KScTe4 (P4/nbm, #125) / PET-OMat-S (machine-learned potential) / shear modulus (VRH average) 16.16 GPa / aggregate Young's modulus Y (VRH) 40.61 GPa / C11 62.45 GPa / C12 33.70 GPa / C13 11.16 GPa / C33 34.34 GPa